RaCoTeO6 [C2]
functional: r2SCAN+U
electrons per atom (filled shells, O 2p): 5.0
band centre from the valence band top (filled shells, O 2p): -2.34 eV

TlIF [P21/c]
functional: r2SCAN+rVV10
volume: 28.0 Å³ per atom